Simulation summary

Q: What does r2SCAN+D4, with independent particles give for Sb4Se2S (space group No. 166)?
A: The film's extinction coefficient k at 193 nm is 1.69 and the film's refractive index n at 193 nm is 0.91.

Task: estimate the r2SCAN with the gap of HSE06, with independent particles result for Bi4GeS7 (space group P-3m1).
Answer: film's extinction coefficient k at 193 nm 1.88 and film's refractive index n at 193 nm 0.93

Q: What does r2SCAN, with independent particles give for MnSmSi (space group No. 129)?
A: The film's extinction coefficient k at 193 nm is 1.95, the film's refractive index n at 193 nm is 1.58 and the thickness for an optical density of 3 at 193 nm is 56 nm.

Q: What does r2SCAN, with independent particles give for ZrHf4N6 (space group No. 63)?
A: The film's extinction coefficient k at 193 nm is 1.57, the film's refractive index n at 193 nm is 2.66 and the thickness for an optical density of 3 at 193 nm is 65 nm.

Task: estimate the r2SCAN+rVV10, with independent particles result for Bi3Rh2Ca3 (space group No. 63).
Answer: film's extinction coefficient k at 193 nm 2.02, film's refractive index n at 193 nm 1.67 and thickness for an optical density of 3 at 193 nm 53 nm

Q: What does r2SCAN, with independent particles give for AlSc3 (space group No. 194)?
A: The film's extinction coefficient k at 193 nm is 2.24 and the film's refractive index n at 193 nm is 1.53.

Task: estimate the r2SCAN with the gap of HSE06, with independent particles result for pyrochlore Sn2Gd2O7.
Answer: film's extinction coefficient k at 193 nm 0.41 and film's refractive index n at 193 nm 2.56

Task: estimate the r2SCAN+rVV10, with independent particles result for CoZrP (space group No. 62).
Answer: film's extinction coefficient k at 193 nm 2.17 and film's refractive index n at 193 nm 2.29

Q: What does r2SCAN, with independent particles give for BaMgSi (space group P4/nmm)?
A: The film's extinction coefficient k at 193 nm is 1.82 and the film's refractive index n at 193 nm is 0.72.

Q: What does r2SCAN with the gap of HSE06, with independent particles give for Fe2TiO5 (space group C2/c)?
A: The film's extinction coefficient k at 193 nm is 1.38, the film's refractive index n at 193 nm is 2.00 and the thickness for an optical density of 3 at 193 nm is 77 nm.

Q: What does r2SCAN, with independent particles give for Y2CTe (space group No. 194)?
A: The film's extinction coefficient k at 193 nm is 1.87 and the film's refractive index n at 193 nm is 2.15.

Task: estimate the r2SCAN+U with the gap of HSE06, with independent particles result for Ni5Na4O10 (space group No. 2).
Answer: film's extinction coefficient k at 193 nm 1.22 and film's refractive index n at 193 nm 1.39

Task: estimate the r2SCAN+rVV10, with independent particles result for Sn2MgSb2 (space group No. 36).
Answer: film's extinction coefficient k at 193 nm 2.05 and film's refractive index n at 193 nm 0.54

Q: What does r2SCAN with the gap of HSE06, with independent particles give for PdCuF4 (space group No. 12)?
A: The film's extinction coefficient k at 193 nm is 0.66 and the film's refractive index n at 193 nm is 1.31.

Q: What does r2SCAN with the gap of HSE06, with independent particles give for AlGaMgS4 (space group No. 82)?
A: The film's extinction coefficient k at 193 nm is 1.16 and the film's refractive index n at 193 nm is 2.92.

Task: estimate the r2SCAN+rVV10, with independent particles result for Al2ZnTi (space group No. 123).
Answer: film's extinction coefficient k at 193 nm 3.27, film's refractive index n at 193 nm 1.10 and thickness for an optical density of 3 at 193 nm 33 nm

Q: What does r2SCAN+rVV10, with independent particles give for Y3As2S (space group Immm)?
A: The film's extinction coefficient k at 193 nm is 1.91 and the film's refractive index n at 193 nm is 2.02.

Q: What does r2SCAN+D4, with independent particles give for Bi2Sb2Se3 (space group No. 166)?
A: The film's extinction coefficient k at 193 nm is 1.37 and the film's refractive index n at 193 nm is 0.90.

Q: What does r2SCAN with the gap of HSE06, with independent particles give for Bi2GeTe4 (space group No. 166)?
A: The film's extinction coefficient k at 193 nm is 1.21 and the film's refractive index n at 193 nm is 1.13.

Task: estimate the r2SCAN, with independent particles result for CuPd5Mn2 (space group No. 139).
Answer: film's extinction coefficient k at 193 nm 1.66, film's refractive index n at 193 nm 1.02 and thickness for an optical density of 3 at 193 nm 68 nm

Q: What does r2SCAN+rVV10, with independent particles give for Bi4TeS2 (space group R-3m)?
A: The film's extinction coefficient k at 193 nm is 1.51 and the film's refractive index n at 193 nm is 0.94.

Task: estimate the r2SCAN, with independent particles result for V5ZnGa4 (space group P4/mmm).
Answer: film's extinction coefficient k at 193 nm 2.86 and film's refractive index n at 193 nm 1.89

Task: estimate the r2SCAN, with independent particles result for Co3B (space group No. 62).
Answer: film's extinction coefficient k at 193 nm 1.83 and film's refractive index n at 193 nm 1.59

Task: estimate the r2SCAN, with independent particles result for Ag2BaAs2 (space group No. 139).
Answer: film's extinction coefficient k at 193 nm 1.78 and film's refractive index n at 193 nm 1.43